BiSb3Se2Te4 [Imm2, orthorhombic] by PBEsol => lattice constant a 4.233 Å, lattice constant b 6.266 Å, lattice constant c 22.04 Å, density 7.058 g/cm³, mean distance to the nearest neighbour 3.002 Å